compound  space group  case  theory  remark  result
Ti2Al3Pt3  R-3m  1 + 1 superlattice  PET-OMat-S (machine-learned potential)  -  formation energy -0.75 eV per atom
intermetallic LaCuAuGa2  I-4m2, tetragonal  -  PBEsol  -  formation energy -0.56 eV per atom
Hf2B (hafnium boride)  R-3m, rhombohedral  -  WC  -  density of states within about 0.4 eV of the Fermi level 0.581 states/eV per atom
intermetallic Sc2Ru3Co  R-3m, rhombohedral  -  MACE-MPA-0 (machine-learned potential)  -  formation energy -0.34 eV per atom
AlGaSSe2  Imm2, orthorhombic  superlattice period 1 + 1  HSE06  -  onset of strong absorption (10 per μm) 4.371 eV; reflectance at 589 nm 15.28 %; refractive index at 589 nm 2.283; extinction coefficient at 589 nm 0.000; refractive index at 193 nm 2.639; extinction coefficient at 193 nm 1.526
NbSeS  R3m  1 + 1 superlattice  GFN1-xTB (tight binding)  -  density of states within about 0.4 eV of the Fermi level 1.088 states/eV per atom
intermetallic Ta2CoAgCu4  P21/m, monoclinic  superlattice period 2 + 2  PBEsol  -  formation energy 0.07 eV per atom
TaSeS  Cm, monoclinic  -  rev-vdW-DF2  doubtful: it includes the strain energy of another functional's geometry  formation energy -1.04 eV per atom
Co2NiCuIn4  Pmm2  -  SevenNet-0 (machine-learned potential)  -  shear modulus (Hill average) 15.35 GPa; Young's modulus (Hill average) 44.14 GPa; highest zone-centre vibration of the computed cell 209.3 cm⁻¹; Poisson's ratio (Hill average) 0.438; longitudinal speed of sound in a polycrystal 3.885 km/s; transverse speed of sound in a polycrystal 1.291 km/s
CsRbAgCuTe2  P-6m2, hexagonal  superlattice period 2 + 2  TASK  -  mean electron effective mass 0.16 electron masses
BaMg2Sb2 (barium magnesium antimonide)  I4/mmm, tetragonal  -  r2SCAN  -  onset of strong absorption (10 per μm) 1.990 eV; reflectance at 589 nm 41.44 %; refractive index at 589 nm 4.438; extinction coefficient at 589 nm 0.862; refractive index at 193 nm 0.806; extinction coefficient at 193 nm 2.082
Zn2Si (zinc silicide)  Fm-3m, cubic  -  PBEsol  -  volume 16.4 Å³ per atom